{"compound": "Pb1 Se2 Sn1 Te1", "space_group": "R3m", "system": "2D sheet, 2-layer stack", "method": "GGA-PBE", "D(E) averaged from about 0.2 eV below to about 0.2 eV above EF [states/eV per atom]": 0.396}